Rb2TeO2F4 [I4/m], (101) surface, 15.3 Å film / DFT (r2SCAN) / VBM depth below vacuum: 6.68 eV
ZrCo4Ge6 (001) surface [#121], slab thickness = 12.8 Å / DFT (PBEsol) / vacuum work function: 4.98 eV
MgHg3Te4 (11-20) surface [#160], slab thickness = 9.2 Å / DFT (PBEsol) / electron affinity: 4.17 eV
AgAuInBSe4 [#82] / PET-OMat-S (machine-learned potential) / maximum zone-centre vibrational frequency of the computational cell: 512.0 1/cm